DFT results

Formula & Symmetry & System & Method & Remark & Calculated band gap [eV] & observed \\
\hline
ZrCoGa intermetallic & #189 & (10-10) surface, d_slab = 7.9 Å & PBEsol+DMFT & - & 0.00 & - \\
Ni5Se2Si & #139 & - & HSEsol & - & 0.00 & - \\
GeS2Se2Sn & #11 & freestanding sheet, 4 monolayers & HISS & - & 1.32 & - \\
RhZn2Al6 intermetallic & #189 & - & DFT-LDA & - & 0.00 & - \\
TiTaMo3 intermetallic & #42 & (010) surface, d_slab = 6.8 Å & HSE06 hybrid DFT & - & 0.00 & - \\
lithium gold sulfide LiAuS2 & #12 & (100) surface, d_slab = 13.4 Å & DFT (PBEsol) & doubtful: two programs disagree under PBEsol & 0.19 & - \\
AgAlSTe & Cc & - & DD-PBE0 & - & 2.27 & - \\
β-BH4K & - & - & DFT-LDA & - & 5.66 & - \\
Ta3Mo2Rh & Cmmm & (010) surface, 20.1 Å film & HSE06 hybrid DFT & - & 0.00 & - \\
CsCu2Cl2I & P21/m & (100) surface, 21.2 Å film & HSE12s & - & 3.79 & - \\
cobalt niobium selenide CoNb2Se6 & #12 & - & rev-vdW-DF2 & - & 0.00 & - \\
yttrium copper sulfide YCuS2 & #156 & (11-20) surface, d_slab = 3.9 Å & HSE06 hybrid DFT & - & 3.15 & - \\
SiTe & #36 & freestanding sheet, 2 monolayers & HISS+SOC & - & 1.35 & bulk SiTe (amorphous): optical gap = 1.24 eV (mobility edge to mobility edge transition, pump-probe reflectivity) \\
Pb3Se3SnTe & #99 & - & HISS & - & 0.15 & - \\
ZrNb2Mo intermetallic & #123 & - & HSE06 hybrid DFT & - & 0.00 & - \\
lanthanum zinc nickel germanide LaZnNiGe2 & #119 & (100) surface, d_slab = 8.3 Å & HSE06 hybrid DFT & - & 0.00 & - \\